harmonic transition-state theory on optB88-vdW//rev-vdW-DF2 gives the CHCCHCHCCHC* fragmentation step giving CCHCHCCHC* + CH* on an Ru(10-11) slab (remark: the same calculation in rev-vdW-DF2 missed its lab check on barriers; no saddle, as the path falls straight to the products) a log₁₀ of the forward rate constant k<sub>f</sub> (s⁻¹) at 200 °C of 10.1, a log₁₀ of the forward rate constant k<sub>f</sub> (s⁻¹) at 300 °C of 10.6, a log₁₀ of the forward rate constant k<sub>f</sub> (s⁻¹) at 400 °C of 10.9 and a log₁₀(k_−1/s⁻¹), reverse step, per site with θ = 1 for each reacting adsorbate, T = 300 °C of -0.4.

harmonic transition-state theory on r²SCAN+rVV10//rev-vdW-DF2 predicts that the MoO(C<sub>6</sub>H<sub>6</sub>)* fragmentation step giving MoO* + C<sub>6</sub>H<sub>6</sub>* on an Mo(111) slab (remark: the same calculation in rev-vdW-DF2 missed its lab check on barriers; no saddle, as the path falls straight to the products) has a log₁₀ of the forward rate constant k<sub>f</sub> (s⁻¹) at 200 °C of 6.3, a log₁₀ of the forward rate constant k<sub>f</sub> (s⁻¹) at 300 °C of 7.6, a log₁₀ of the forward rate constant k<sub>f</sub> (s⁻¹) at 400 °C of 8.4 and a log₁₀(k_−1/s⁻¹), reverse step, per site with θ = 1 for each reacting adsorbate, T = 300 °C of 8.9.